First-principles data

Ru₂Nb₃N₅ (space group R3̄m, No. 166); DFT-PBE; density of states within about 0.2 eV of the Fermi level: 0.337 states/eV per atom